Sc2GaAlN4 (I-4), -3% [110] uniaxial strain; DFT-PBEsol (remark: without LO-TO splitting); maximum zone-center phonon frequency (no LO-TO splitting): 653 cm-1
Co3In2B2 (Cmmm); DFT-HSE06; magnetization M: 0.50 Bohr magnetons per atom